DFT results

[r2SCAN] 3C-SiC (F-43m), Ru substituting for Si, neutral: Ru-C bond length (4 nearest C atoms) = 1.99 Å, longitudinal force constant ΦL(Ru–C) for the 4 C atoms nearest to Ru = 10.3 eV/Å²